Simulation summary

## amorphous SiO2 with 4.1 OH per nm², band of the Si-O stretch of O bonded to Hf and Si (mixed with the Si-O stretch of OH bonded to Si; motion of the slab's own bonds; the higher in wavenumber of 2 such; one mode per cell) at the reacting site after the step O-H* + O-Hf(C5H5)(NMe2)2* → (O)2Hf(C5H5)(NMe2)* + HNMe2 (earlier: HfCp(NMe2)3 binds at O-H and loses NMe2 as HNMe2), 1.5 nm² cell
rev-vdW-DF2 results
remark: such values missed their lab check in r2SCAN+rVV10; one small patch, and a learned potential made the glass; the product may have lower forms
harmonic vibrational wavenumber ν̃: 987 cm-1

## tetragonal Ni2SrSb2 (No. 139), structure optimized with r2SCAN
r²SCAN + Boltzmann transport with a constant relaxation time results
remark: this method missed its lab check on Hall coefficients for a constant mean free path
ordinary low-field Hall coefficient R_H for B ∥ a at 295 K (negative for electrons): 2.64 ×10⁻¹⁰ m³/C
295 K low-field ordinary Hall coefficient (B along c, electrons negative, holes positive): -0.511 ×10⁻¹⁰ m³/C
orientation-averaged normal Hall coefficient at 295 K (low field, negative for n-type conduction): 1.59 ×10⁻¹⁰ m³/C

## dimerized Si(100) (2×1) with a single F chemisorbed on every dimer atom, one impact of a neutral 15 eV Ar atom, incident along the normal, aimed at a point 0.1 Å from the highest Si atom, on a line that passes 0.59 Å from F 1.5 Å above the top and 0.10 Å from Si at the top, slab at 0 K, depths below the host's highest atom, negative above it
r²SCAN molecular dynamics results
remark: one trajectory, not a mean
instantaneous slab kinetic energy (t = 59.1 fs): 8.58 eV
instantaneous slab kinetic energy (t = 99.9 fs): 7.42 eV
instantaneous slab kinetic energy (t = 142.4 fs): 3.82 eV
instantaneous slab kinetic energy (t = 184.4 fs): 4.52 eV
instantaneous slab kinetic energy (t = 253.4 fs): 4.81 eV
instantaneous slab kinetic energy (t = 286.4 fs): 5.06 eV

## amorphous In-Ga-Zn oxide (In:Ga:Zn = 1:2:1), In atom (neighbours O at 2.14, 2.17, 2.19, 2.19 and 2.20 Å; nearest metal Zn at 3.10 Å; 1.94 Å from the defect) at an O vacancy (charge +1; the missing O was bonded to 1 In, 2 Ga and 1 Zn; nearest metals Ga at 1.8 Å, In at 1.9 Å, Ga at 2.5 Å, Zn at 2.6 Å and Ga at 3.8 Å)
HSE06 on r²SCAN geometries results
remark: not checked against measurements; a learned potential made the glass; this method's Ga and In couplings were 30 to 70% too small in two measured radicals; the isotropic part lacks core polarization; this form is never the stable one in HSE06
isotropic hyperfine constant A_iso of ¹¹⁵In: 1049 MHz
principal value of A(¹¹⁵In) with the smallest magnitude: 1004 MHz
A_mid(¹¹⁵In) (hyperfine principal value of intermediate magnitude): 1005 MHz
principal value of A(¹¹⁵In) with the largest magnitude: 1139 MHz

## gas-phase dissociative ionization e⁻ + iPrNH2 → NHiPr + H⁺ + 2 e⁻, parent molecule: isopropylamine
B2GP-PLYP-D3(BJ)//ωB97X-D3(BJ) results
remark: this method's mean absolute error is over its lab check's limit
reaction threshold energy from thermochemistry at 0 K: 17.74 eV

## a-InGaZnO4 (low density, 5.53 g/cc), Zn atom (neighbours O at 1.91, 1.93, 2.07 and 2.08 Å; nearest metal Ga at 2.81 Å; 3.98 Å from the defect) at interstitial H (charge 0; as H on metal; nearest metals Zn at 1.7 Å, In at 2.4 Å, Zn at 2.7 Å, Zn at 3.0 Å and Zn at 3.8 Å)
HSE06 on r²SCAN geometries results
remark: a learned potential made the glass; the structure isn't a minimum in HSE06; the isotropic part lacks core polarization; this form is never the stable one in HSE06
contact hyperfine coupling to the Zn-67 nucleus: 7.3 MHz
⁶⁷Zn hyperfine principal value (smallest in magnitude): 6.0 MHz
principal value of A(⁶⁷Zn) with the second-largest magnitude: 6.8 MHz
principal ⁶⁷Zn hyperfine coupling constant of largest magnitude: 9.1 MHz

## single gas-phase pair of neutral Be atoms, zero of energy at infinitely separated atoms, lowest electronic state obtained
scalar-relativistic CCSD(T) results
remark: not checked against measurements
interatomic potential at 2 Å: 0.344 eV
interatomic potential at 2.2 Å: 0.106 eV

## bare Cu(111), F atom (bonded to Mo, and to Cu of the surface; one of 3 alike) of intact adsorbed MoF6, coverage 1.14 per nm²
r²SCAN on r²SCAN+rVV10 geometries results
Bader effective charge of fluorine in the ground state: -0.69 e
Bader atomic charge q(F) in the core-hole final state, hole charge counted: -0.03 e
adsorbate Bader electron gain in the core-hole state (overstates charge transfer): 0.69
range of initial-state F 1s core-level shifts among like atoms (max − min): 0.17 eV

## conversion of adsorbed N2H4 and adsorbed oxygen into adsorbed NH2NH and adsorbed OH on Ru(10-11)
r²SCAN+rVV10//rev-vdW-DF2 results
remark: not checked against measurements
surface reaction energy ΔE, each adsorbate in its own cell: -0.39 eV

## gaseous Fe(dmbd)⁻, sextet, anion of: (2,3-dimethylbutadiene)iron
r²SCAN-D4//ωB97X-D3(BJ) results
remark: the quartet is spin-contaminated, so the true gap may differ much; a ground state's spin is unsure; the ion may have a lower form
electronic energy of the S = 3/2 state relative to the S = 5/2 state: 0.06 eV

## one H2O molecule on free-standing monolayer h-BN with a triangular nine-atom hole (six B and three N) whose 9 rim atoms each carry one H
r²SCAN+rVV10 results
remark: the top lies outside the opening, and another way may avoid it
zero-point energy shift of the penetration transition state relative to the free-gas limit: 0.036 eV

## adsorbed B2 on Al-terminated RuAl(100)
rev-vdW-DF2 results
shortest B–Al bond length between adsorbate and surface: 1.99 angstrom
shortest B–Ru bond length between adsorbate and surface: 2.14 angstrom
d_B–B of the adsorbed species: 1.60 angstrom

## AlN, complex formed by an aluminum vacancy and a zirconium atom occupying an aluminum lattice site (V_Al–Zr_Al), most stable geometry for each charge state
HSE06 hybrid DFT results
remark: not checked against measurements
hydrostatic strain-induced shift in formation energy for charge state q = -1 at ΔV/V = -1.5%, with E_F at the valence band maximum: 198 meV
hydrostatic strain-induced shift in formation energy for charge state q = -1 at ΔV/V = +1.5%, with E_F at the valence band maximum: -206 meV
ΔE_form (-2% biaxial strain, (001) plane, q = -1, E_F at VBM): 906 meV
ΔE_form (+2% biaxial strain, (001) plane, q = -1, E_F at VBM): -999 meV
change in defect formation energy at -1% strain under uniaxial stress along [100] for charge state -1, most favorable orientation, Fermi level at the VBM: 157 meV
change in defect formation energy at +1% strain under uniaxial stress along [100] for charge state -1, most favorable orientation, Fermi level at the VBM: -186 meV

## H2SO4-promoted Si–O hydrolysis in water of Si(CH3)(OH)2-OSiH3 (a cluster model of low-k organosilicate glass), 1 M pre-complexed etchant, +3 explicit H2O, associative route
PBE0-D3(BJ)/SMD//B3LYP-D4 results
remark: this method missed its lab check; the change with temperature is unreliable
log10 of the per-bond transition state theory rate in s⁻¹ at 80 °C with 1 M preformed etchant complex: -0.7
log10 of the per-bond transition state theory rate in s⁻¹ at 160 °C with 1 M preformed etchant complex: 0.0

## vitreous HfSiO4, reaction Hf-O + H2O → Hf-OH + H-O of one molecule with one Hf-O bond, one representative site: d(Hf–O) = 1.98 Å, ∠Hf–O–Si = 134°, attacked Hf neighbors 6 O, leaving O neighbors 1 Si + 1 Hf
transition-state theory on r²SCAN+rVV10 results
remark: not checked against measurements; a learned potential made the glass; other bonds change too; includes the molecule's move from another atom, where it may react more easily; the attacked bond doesn't fully break; no tunnelling or back reaction
log10(A/s⁻¹) at 25 °C (ZPE term included in A): 13.0
log10(A/s⁻¹) at 400 °C (ZPE term included in A): 12.9
log10(A/s⁻¹) at 900 °C (ZPE term included in A): 12.9

## H-covered 4H-SiC(0001) with bilayer steps, apart from the reacting sites, reaction H(g) + SiH3* → SiH2* + H2(g) (abstraction by a radical) at a surface C atom at a step's edge, H adsorbed on a neighbouring C atom, 2.62 nm² slab cell
rev-vdW-DF2//r²SCAN+rVV10 results
remark: not checked against measurements
energy of the separated products relative to the separated reactants: -0.87 eV
pre-desorption reaction energy, from separated reactants to adsorbed products: -0.90 eV
energy of desorption of the gaseous product: 0.03 eV

## gaseous RuS3⁺, doublet, rearranged, cation of: ruthenium trisulfide
ωB97X-D3(BJ) results
closest Ru-S distance: 2.010 angstrom

## cubic Ge (No. 227), knocked-on germanium atom, 144-atom simulation box at 0 K, one trajectory at recoil energy 17.2 eV, 4 bonded Ge neighbours, knock-on along [-1 -0.52 -0.09] at 43° to the direction towards one of them, Ge atom 3.8 Å forward along the recoil axis and 1.2 Å off it
r²SCAN molecular dynamics results
PKA kinetic energy at t = 664.62 fs: 0.06 eV
PKA kinetic energy at t = 1002.12 fs: 0.09 eV

## wet-etch step in which NH3 in water breaks the Al-N bond of the AlN cluster model Al(OH)2(H2O)-NHAl(OH)2(H2O), 3 additional explicit H₂O, etchant at 1 mol L⁻¹, path starting with binding of the new group at the metal center
r²SCAN-D4/SMD//B3LYP-D4 results
remark: this method missed its lab check; the metal has fewer neighbors than in many solids, so may react far more easily than its film; the metal may hold too few waters; ωB97M-V's barriers on metals are below measured ones; forms with a further bridge, which can be much lower, were left out
ΔG‡(25 °C, largest rise from reactants or any earlier minimum): 63.5 kJ/mol
log10 k (Eyring, per bond, k in s⁻¹, 25 °C, 1 M etchant): 1.7

## alpha-Al2O3, complex formed by a silicon atom occupying an aluminum lattice site and a carbon atom occupying an aluminum lattice site (Si_Al–C_Al), charge +2, C3 symmetry, local vibrational mode: the highest of 2, 2-fold degenerate
r2SCAN meta-GGA results
remark: its lab check passed, but had no case like this
¹²C→¹³C isotope shift of the harmonic frequency for the defect's C atom: -41.0 cm-1

## gas-phase reaction MoOF4 + HOSiH2OSiH2OH → MoO(OSiH2OSiH2OH)F3 + HF, path: proton relay through the neighboring OH; second reactant: a molecular model of a pair of neighbouring silanols; surface modeled: silica
PBE0-D3(BJ)//ωB97X-D3(BJ) results
remark: not checked against measurements; the direct proton transfer may be lower
activation enthalpy at 298 K relative to the separated reactants on the singlet surface: -13.1 kJ/mol

## amorphous Si3N4 with 4.3 NH2 and 4.3 NH per nm², reaction N-H* + MoO2(acac)2 → N-MoO2(acac)* + Hacac (MoO2(acac)2 = bis(acetylacetonato)dioxomolybdenum), 2.33 nm² cell, gas at 10 Pa
transition-state theory on optB88-vdW//r²SCAN+rVV10 results
remark: r2SCAN+rVV10 missed its lab check on sticking probabilities; a lower path may exist; its edge-sharing tetrahedra may be unusually reactive; one patch of a glass that a learned potential made; the slab has a lower form
log10(net TOF / s⁻¹) at 150 °C, without competing reactions: 4.0
log10(net TOF / s⁻¹) at 250 °C, without competing reactions: 3.3
log10(net TOF / s⁻¹) at 350 °C, without competing reactions: 2.4
log10(net TOF / s⁻¹) at 450 °C, without competing reactions: 1.7

## cyclo[C(CH2CH3)(SiH3)CHCHCHCH]* → EtCp* + SiH3* on Si-terminated CoSi2(111)
RPBE//rev-vdW-DF2 results
remark: not checked against measurements
surface reaction energy ΔE, each adsorbate in its own cell: -0.73 eV

## the gas-phase dissociative ionization e⁻ + ZnEt(OSiH3) → ZnEt⁺ + SiH3O + 2 e⁻
B2GP-PLYP-D3(BJ)//ωB97X-D3(BJ) results
remark: not checked against measurements
reaction threshold energy from thermochemistry at 0 K: 11.62 eV